Computed values

Within HSE06 + one-dimensional multiphonon theory, $\mathrm{Au_{Hf}}$ in monoclinic HfO$_2$ (spin magnetic moments of 1 and 0 μB in charge states -2 and -3, respectively) (remark: it has rearranged away from the named sites; the carrier changes its orbital on the way; one vibration describes it poorly; the host also self-traps holes; from an extrapolated curve; near or past the s-wave limit, so it only shows fast capture; depends on where the coupling is taken; such values missed their lab check badly, and real capture can be far faster) is found to have a σ$_p$(T = 300 K) for direct multiphonon capture of a hole at a defect of charge -3 of 8.3e-14 cm², a σ$_p$(T = 150 K) for direct multiphonon capture of a hole at a defect of charge -3 of 6.3e-14 cm², a σ$_p$(T = 450 K) for direct multiphonon capture of a hole at a defect of charge -3 of 1.1e-13 cm², a hole capture coefficient C$_p$ at 300 K by direct multiphonon capture, initial charge state -3 of 5.5e-07 cm³/s and an E$_a$ of the hole-capture cross-section σ$_p$(T) around 300 K (initial charge state q = -3) of 0.02 eV.